Computed values

Q: What does PBEsol ΔSCF on r2SCAN+rVV10 geometries give for a Hf atom (bonded to 4 I, and to O and 2 Ir of the surface) of intact adsorbed HfI4 on (2×2)-O_fcc/Ir(111) at θ_O = 0.25 (adsorbed at a surface density of 0.98 × 10¹⁴ per cm²) (remark: its lab check passed, but had no case like this; partly dissociated, with a bond stretched by over 18%; its calibration, in a metal, may not carry over; at best metastable, as a reacted form is lower; a bond of the surface opens; less sure for a transition metal in a compound)?
A: The binding energy of the Hf 4f7/2 photoemission line (zero at the Fermi level, calibrated using one measured line) is 14.93 eV.

Q: What does PBEsol on rescaled r2SCAN geometries give for a F interstitial (F(i)) in AuAl2 [Fm-3m, No. 225] (F at its most stable position, relative to F2 gas) (remark: not checked against measurements)?
A: The E_sol (no ZPE) is -1.66 eV and the heat of solution with the ZPE correction calculated in r2SCAN is -1.63 eV.

Q: What does ωB97X-D3(BJ) give for gaseous RuMe(CO)2 (name: dicarbonyl(methyl)ruthenium)?
A: The Hirshfeld charge on Ru is 0.41 e, the Hirshfeld charge on the CH₃ ligand is -0.24 e, the lowest sum of C and O Hirshfeld charges within one carbonyl ligand is -0.10 e, the highest Hirshfeld charge on any carbonyl ligand is -0.07 e, the Hirshfeld spin density on Ru is 0.98 and the spin population on the CH₃ ligand from Hirshfeld analysis is 0.01.

Task: estimate the LAK on r2SCAN geometries result for an O atom (bonded to 4 Zn; 3.15 Å from the defect) at an O vacancy (charge +2; the missing O was bonded to 1 In and 3 Zn; nearest metals In at 2.3 Å, Zn at 2.4 Å, Zn at 2.5 Å, Zn at 2.7 Å and Zn at 3.3 Å) in amorphous oxide of In and Zn in the atomic ratio 1:2 (remark: such values missed their lab check; a learned potential made the glass).
Answer: ¹⁷O quadrupolar coupling constant C_Q -2.33 MHz

Task: estimate the rev-vdW-DF2 result for an ordered monolayer of the carboxylic acid C11H5F17O2 (R-COOH → RCOO* + ½ H2, R = 1H,1H,2H,2H-perfluorodecyl) on bare Mo(110) (3.58 molecules per nm², 1 per cell) (remark: a carboxylate has bent over, and binds through its carbon too).
Answer: number of gauche defects in the tails 0 per cell, avg. no. of bonds to substrate 8 per molecule, avg. bond length, adsorbate O to substrate Mo 2.22 Å and avg. bond length, adsorbate C to substrate Mo 2.48 Å

Task: estimate the PBEsol on rescaled r2SCAN geometries (VASP) result for substitutional Pd on the Al site at the (111) intrinsic stacking fault in Al [Fm-3m, No. 225] (ΔE = E(site) − E(bulk site)) (remark: not checked against measurements).
Answer: E_site at d = 1.2 Å from the fault center (hexagonal layer) 0.061 eV, E_site at d = 3.5 Å from the fault center (cubic layer) 0.082 eV and E_site at d = 5.8 Å from the fault center (cubic layer) -0.047 eV

Q: What does rev-vdW-DF2 give for SiHOCH(CH2N(CH3)2)(CH3) adsorbed on a silicon-terminated NiSi2(111) slab?
A: The shortest N–Si bond length between adsorbate and surface is 2.18 Å, the shortest Si–Ni bond length between adsorbate and surface is 2.32 Å, the nearest-neighbor distance from adsorbate Si to surface Si is 2.33 Å, the d_max(C-C) within the adsorbate is 1.54 Å, the max. C-N bond length (adsorbate) is 1.50 Å and the length of the C–O bond in the adsorbed state is 1.43 Å.

Task: estimate the DFT (r2SCAN) result for an O atom (bonded to 3 In and 1 Zn; 3.71 Å from the defect) at interstitial H (charge -1; as H on metal; nearest metals In at 1.8 Å, Zn at 1.9 Å, In at 2.3 Å, Ga at 2.5 Å and Zn at 3.4 Å) in amorphous oxide with a metal composition of In:Ga:Zn = 5:1:3 (remark: such values missed their lab check; a learned potential made the glass; usually not the lowest form at this charge; the sign means little, as η is near 1).
Answer: ¹⁷O quadrupolar coupling constant C_Q 1.54 MHz and EFG tensor asymmetry 0.94